Computed values

formula, system, method, remark, activation barrier (from an intermediate) [eV], reverse barrier (from an intermediate) [eV]
clean (110) surface of GaP, "reaction Be (adatom) + Ga (top layer) → Be (top layer) + Ga (adatom) (an adatom's exchange into the top layer), lateral cell area of 1.25 nm²", r2SCAN+rVV10, not checked against measurements, 0.86, 1.71